DFT-PBEsol predicts that molybdenum tetraboride (MoB4) (Immm) has a N(E) within ~0.2 eV of E_F of 0.082 states/eV per atom, a Hill-averaged shear modulus G_H of 252.2 GPa and an isotropic Young's modulus in the Voigt–Reuss–Hill (VRH) scheme of 587.3 GPa.
DFT-PBE predicts that AgSbS2 (Pmmm) (+0.8% biaxial strain in the (001) plane) has a N(E) within ~0.2 eV of E_F of 0.535 states/eV per atom and an average v_F of 5.288 10⁵ m/s.
LDA (VWN) predicts that Li2MgSb (P63/mmc) has a N(E) within ~0.2 eV of E_F of 0.459 states/eV per atom.
DFT-PBE gives ZrNbN2 (P4/mmm) (-2.4% biaxial strain in the (110) plane) a N(E) within ~0.2 eV of E_F of 0.424 states/eV per atom, an average v_F of 8.409 10⁵ m/s, an energy difference ΔE with respect to the unstrained lattice of 28.41 meV/atom and an average in-plane normal stress (+ tensile, − compressive) of -17.95 GPa.
LAK gives Fe2Mn (I4/mmm) (-1.5% uniaxial strain along [110]) a N(E) within ~0.2 eV of E_F of 0.746 states/eV per atom, an average v_F of 4.081 10⁵ m/s, a spin polarization P close to the Fermi level of -63.18 % and a largest local spin magnetic moment μ_spin of 3.730 Bohr magnetons.
DFT-PBEsol gives a freestanding sheet of TaSnS4 (remark: doubtful) a N(E) within ~0.2 eV of E_F of 0.213 states/eV per atom.
DFT-r2SCAN predicts that antiperovskite Fe3RhN (-1% biaxial strain in the (001) plane) has a N(E) within ~0.2 eV of E_F of 0.628 states/eV per atom, a spin polarization P close to the Fermi level of -75.81 % and a largest local spin magnetic moment μ_spin of 2.937 Bohr magnetons.
vdW-DF-C09 predicts that BaMnIrAs2 (I-4m2) has a N(E) within ~0.2 eV of E_F of 0.547 states/eV per atom, a spin polarization P close to the Fermi level of -2.86 % and a largest local spin magnetic moment μ_spin of 2.567 Bohr magnetons.
LAK gives BiFeSe3 (R3m) a N(E) within ~0.2 eV of E_F of 0.320 states/eV per atom, a spin polarization P close to the Fermi level of 11.10 % and a largest local spin magnetic moment μ_spin of 2.977 Bohr magnetons.
PBE+D3(BJ) gives 1T-PtSe2 (P-3m1) a N(E) within ~0.2 eV of E_F of 0.239 states/eV per atom, a Hill-averaged shear modulus G_H of 44.15 GPa, an isotropic Young's modulus in the Voigt–Reuss–Hill (VRH) scheme of 109.6 GPa, a c11 of 193.1 GPa, a c12 of 61.30 GPa and a c13 of 43.26 GPa.
DFT (LDA) predicts that AuCuCd2Pb2 (F222) (remark: doubtful) has a N(E) within ~0.2 eV of E_F of 0.348 states/eV per atom.
rev-vdW-DF2 predicts that Al2B2N3P (Pmm2) has a N(E) within ~0.2 eV of E_F of 0.168 states/eV per atom.
LDA+SOC predicts that tungsten phosphide (WP) (P-6m2) has a N(E) within ~0.2 eV of E_F of 0.383 states/eV per atom and an average v_F of 6.684 10⁵ m/s.
DFT-PBEsol gives TiMo3N4 (P-6m2) (+1.6% uniaxial strain along [11-20]) a N(E) within ~0.2 eV of E_F of 0.452 states/eV per atom, an energy difference ΔE with respect to the unstrained lattice of 3.818 meV/atom and a uniaxial stress (tension positive) of 7.854 GPa.
rVV10 predicts that HfTa2MoC4 (R3m) has a N(E) within ~0.2 eV of E_F of 0.319 states/eV per atom.
DFT-PBE predicts that Bi2RuFeO6 (R3) (+2.4% biaxial strain in the (0001) plane) (remark: not the ground state) has a N(E) within ~0.2 eV of E_F of 0.693 states/eV per atom, a largest local spin magnetic moment μ_spin of 3.467 Bohr magnetons, an energy difference ΔE with respect to the unstrained lattice of 10.36 meV/atom and an average in-plane normal stress (+ tensile, − compressive) of 5.303 GPa.